Si2CN4 (space group Aea2), Cu on C's site by DFT-HSE06 → nearest-neighbour Cu–N distance, charge state +1 1.73 Å, off-center distance of the Cu dopant, charge state +1 1.36 Å, nearest-neighbour Cu–N distance, charge state -1 1.70 Å, off-center distance of the Cu dopant, charge state -1 0.64 Å, nearest-neighbour Cu–N distance, charge state -2 1.72 Å, off-center distance of the Cu dopant, charge state -2 0.60 Å